[r2SCAN] trigonal ScPd2In2 (P-3m1, trigonal), (0001) surface, 10.9 Å thick layer: mean distance to the closest neighbouring atom = 2.720 Å, film thickness (nucleus to nucleus) = 9.184 Å, minimum atomic pair distance r_min = 2.694 Å
[PBEsol] tetragonal SrMnNiGe2 (I-4m2, tetragonal), (100) surface, 6.2 Å thick layer: net magnetization = 0.6 μ_B/atom
[PBEsol] Mg3ZnAl3 (P63/m) (remark: doubtful): density of states within about 0.4 eV of the Fermi energy = 0.370 states/eV per atom
[PET-OMat-S (machine-learned potential)] Co (R-3m), (0001) surface, 6.7 Å film: surface formation energy = 2.2 J/m2; vs observed: Co (Fm-3m): mean surface energy 1.95 J/m² (solid-vapour, near melting point)
[LDA] monoclinic Nb3WNi4Ge4 (Pm, monoclinic): density of states within about 0.4 eV of the Fermi energy = 0.578 states/eV per atom
[r2SCAN] Pt2Sn (I4/mmm), (100) surface, 3.9 Å film: surface formation energy = 1.5 J/m2
[r2SCAN] trigonal ZnS (P3m1, trigonal), Ti-on-Zn substitution (Ti(Zn)) (site 3 of 8), 1 out of 24: lattice parameter along the a axis = 3.819 Å, lattice constant c = 24.99 Å, doped-site bond distance d_avg, averaged over the 4 nearest neighbours = 2.435 Å, volume change per atom = 0.787 %
[r2SCAN] In2GaP3 (C2/m): volume per atom = 19 A^3/atom
[r²SCAN+SOC] Zr6B2CS3 (C2/m), (100) surface, 15.0 Å film: density of states within about 0.2 eV of the Fermi energy = 0.282 states/eV per atom
[BLYP] tetragonal SrNbIr2Al (I-4m2, tetragonal), neutral native Nb interstitial (Nb(i)), 25-atom cell, chemical potentials of the pure elements (remark: doubtful: it includes the strain energy of another functional's geometry): defect formation enthalpy ΔH_f = 3.1 eV
[PET-OMat-S (machine-learned potential)] rhombohedral ZrTi6Sn4 (R-3m, rhombohedral), neutral Sn-site vacancy (V(Sn)) (10-fold site), 33-atom cell, chemical potentials of the pure elements: defect formation enthalpy ΔH_f = 3.3 eV
[r2SCAN] tetragonal ZrIrRhIn (I-4m2, tetragonal), Cu-on-Ir substitution (Cu(Ir)), 1 out of 8: density of states within about 0.4 eV of the Fermi energy = 0.362 states/eV per atom